crystal & space group & case & theory & surface energy [J/m²] & experimental value \\
\hline
GeNbTe$_6$ & C2/m & (20$\bar{1}$)-oriented surface & r2SCAN+D4 & 0.18 & - \\
Th$_5$AsS$_4$ & Immm & (010)-oriented surface & DFT (PBEsol) & 0.95 & - \\
MgAl2O4 spinel & Fd-3m & (100) surface & r2SCAN+rVV10 & 1.59 & MgAl2O4 (spinel, Fd-3m): mean surface energy 1.8 J/m² (surface enthalpy, average over faces, derived indirectly, oxide melt solution calorimetry) \\
Th$_2$Ge & I4/mcm & (321)-oriented surface & r2SCAN+rVV10 & 1.62 & - \\
SrIr$_2$Si$_2$ & I4/mmm & (001)-oriented surface & DFT (r2SCAN) & 1.14 & - \\
YCoGe & Pnma & (101)-oriented surface & DFT (r2SCAN) & 1.13 & - \\
MgRh$_2$Sb & Fm$\bar{3}$m & (331)-oriented surface & DFT (r2SCAN) & 0.94 & - \\
C14 FeBe$_2$ & P6$_3$/mmc & (11$\bar{2}$0)-oriented surface & DFT (r2SCAN) & 2.90 & - \\
Bi$_7$Al$_8$W(BO$_3$)$_{16}$ & C2 & (001)-oriented surface & DFT (r2SCAN) & 0.93 & - \\
Ba9Nb10O30 & P-1 & (1-20) surface & DFT (r2SCAN) & 1.18 & - \\
Ca$_2$TaMoO$_6$ & P2$_1$/m & (12$\bar{1}$)-oriented surface & r2SCAN+U+rVV10 & 1.66 & - \\
Nb$_2$Mn$_3$Co & P6$_3$/mmc & (10$\bar{1}$1)-oriented surface & DFT (r2SCAN) & 2.48 & - \\